{"formula": "N replacing O, plus added F, near the interface of an amorphous Al2O3 layer on amorphous InGaZnO4", "case": "a-InGaZnO4 side of interface 1, d = 6.5 Å", "xc": "HISS", "remark": "one site in one model; includes a wider rearrangement of the stack; an unsure charge correction; its depth differs with its charge; not checked against measurements", "passivation reaction energy (negative if exothermic) exchanging atoms with F2 molecules (Fermi level at mid-gap of amorphous InGaZnO4) [eV]": -3.89, "passivation reaction energy (negative if exothermic) from HF, releasing 1/2 H2 (Fermi level at mid-gap of amorphous InGaZnO4) [eV]": -0.85}
{"formula": "SiO2/Si(001) (model 3)", "case": "Si dangling bond (backed by three Si, a centre of the Pb family) with added F near the interface, in the silicon, 0.9 Å away from interface 1", "xc": "r2SCAN", "remark": "one site in one model; the site was built around H, so may be tight; a lower structure may be missing; not checked against measurements", "passivation reaction energy (negative if exothermic) exchanging atoms with F2 molecules (Fermi level at mid-gap of Si) [eV]": -4.89, "passivation reaction energy (negative if exothermic) from HF, releasing 1/2 H2 (Fermi level at mid-gap of Si) [eV]": -2.08}
{"formula": "Al on Ga's site with added F near the interface of amorphous SiO2 on amorphous InGaZnO4 (model 2)", "case": "4.1 Å into the amorphous InGaZnO4 from interface 1", "xc": "r2SCAN", "remark": "one site in one model; includes a wider rearrangement of the stack; not checked against measurements", "passivation reaction energy (negative if exothermic) exchanging atoms with F2 molecules (Fermi level at mid-gap of amorphous InGaZnO4) [eV]": -2.01, "passivation reaction energy (negative if exothermic) from HF, releasing 1/2 H2 (Fermi level at mid-gap of amorphous InGaZnO4) [eV]": 0.81}
{"formula": "O vacancy decorated with 2 F atoms near the amorphous HfO2/amorphous In2O3 interface", "case": "a-In2O3 side of interface 1, d = 1.3 Å", "xc": "HISS", "remark": "one site in one model; a nearby site is lower; a lower state of another sort isn't counted; a lower structure may be missing; not checked against measurements", "passivation reaction energy (negative if exothermic) exchanging atoms with F2 molecules (Fermi level at mid-gap of amorphous In2O3) [eV]": -4.54, "passivation reaction energy (negative if exothermic) from 2 HF, releasing H2 (Fermi level at mid-gap of amorphous In2O3) [eV]": 1.55}
{"formula": "V_O + F near the interface of a-HfO2 on a-InGaZnO4", "case": "a-InGaZnO4 side of interface 1, d = 2.4 Å", "xc": "HISS", "remark": "one site in one model; includes a wider rearrangement of the stack; a lower structure may be missing; not checked against measurements", "passivation reaction energy (negative if exothermic) exchanging atoms with F2 molecules (Fermi level at mid-gap of amorphous InGaZnO4) [eV]": -2.34, "passivation reaction energy (negative if exothermic) from HF, releasing 1/2 H2 (Fermi level at mid-gap of amorphous InGaZnO4) [eV]": 0.70}
{"formula": "an O vacancy with added 2 F near the interface of amorphous HfO2 on amorphous InGaZn4O7", "case": "2.7 Å into the amorphous InGaZn4O7 from interface 1", "xc": "HSE06", "remark": "one site in one model; includes a wider rearrangement of the stack; a lower structure may be missing; not checked against measurements", "passivation reaction energy (negative if exothermic) exchanging atoms with F2 molecules (Fermi level at mid-gap of amorphous InGaZn4O7) [eV]": -4.80, "passivation reaction energy (negative if exothermic) from 2 HF, releasing H2 (Fermi level at mid-gap of amorphous InGaZn4O7) [eV]": 1.01}